[r²SCAN] WTiC2 (Amm2): resistivity at 300 K = 81.4 μΩ cm
[r2SCAN+D3(BJ)-ATM] ScAl₂F₉ (P3̄m1, #164): volume = 13.0 Å³ per atom
[r²SCAN] ZrAuCu (I4mm, #107) (remark: without LO-TO splitting): highest zone-center phonon frequency = 208 cm⁻¹
[r²SCAN] Na₂BeGeS₄ (I4̄, #82): mean electronic relative permittivity = 4.428, long-wavelength refractive index (mean over directions) = 2.104, birefringence (extraordinary less ordinary index) = -0.003